Calculated properties

According to harmonic transition-state theory on optB88-vdW//rev-vdW-DF2, the reaction MoHCp(CO)3* → MoH(cyclo[CCHCHCHCH])(CO)3* + H* on Mo(110) precovered with 11.4 O per nm² (supercell area of 1.75 nm²) (remark: the same calculation in rev-vdW-DF2 missed its lab check on clean surfaces' barriers; a bond is so stretched that an adsorbate may be little more than its pieces; it may split as it lands; the layer has a lower arrangement that the search missed; the barrier may be far too high, as the path may not begin at the reactant's lowest pose; may be too fast, as any rise to the separated fragments isn't counted) has a log10 of the forward rate constant in s⁻¹ (200 °C) of -11.2, a log10 of the forward rate constant in s⁻¹ (300 °C) of -7.0 and a log10 of the forward rate constant in s⁻¹ (400 °C) of -4.1.
At the harmonic transition-state theory on RPBE//rev-vdW-DF2 level, the reaction Rh(EtCp)(chd)* → Rh(chd)* + (EtCp)* on Rh(111) precovered with 1.3 (EtCp) per nm² (1.57 nm² cell, chd: 1,3-cyclohexadiene) (remark: the path may rise further; only an estimate, as no saddle converged; may be too fast, as any rise to the separated fragments isn't counted; the reactant is unbound in this method, so this means little) shows a log10 of the forward rate constant in s⁻¹ (200 °C) of 4.0, a log10 of the forward rate constant in s⁻¹ (300 °C) of 5.4 and a log10 of the forward rate constant in s⁻¹ (400 °C) of 6.4.
At the harmonic transition-state theory on optB88-vdW//rev-vdW-DF2 level, Ir(acac)3* → Ir(acac)2* + acac* on Ir(100) (acac: acetylacetonate) (remark: the same calculation in rev-vdW-DF2 missed its lab check on barriers; DFT didn't follow the whole path) shows a log10 of the forward rate constant in s⁻¹ (200 °C) of -4.3, a log10 of the forward rate constant in s⁻¹ (300 °C) of -1.3, a log10 of the forward rate constant in s⁻¹ (400 °C) of 0.8, a log10 of the backward rate constant in s⁻¹ (300 °C, per site at unit coverages) of -20.0 and a log10 of the reaction probability per collision from the gas (300 °C) of 0.0.
According to harmonic transition-state theory on r2SCAN+rVV10//rev-vdW-DF2, the surface reaction (CH3)2NNH2_ads → CH3N(CH2)NH2_ads + H_ads on Ru(0001) with 9.8 × 10¹⁴ cm⁻² of preadsorbed NH (supercell area of 1.02 nm²) (remark: the same calculation in rev-vdW-DF2 missed its lab check on clean surfaces' barriers; the layer rearranges into a higher form than its reference, and a lower one may exist; may be too fast, as any rise to the separated fragments isn't counted) has a log10 of the forward rate constant in s⁻¹ (200 °C) of 3.7, a log10 of the forward rate constant in s⁻¹ (300 °C) of 5.0, a log10 of the forward rate constant in s⁻¹ (400 °C) of 5.9 and a log10 of the reaction probability per collision from the gas (300 °C, if the layer doesn't block it) of -5.3.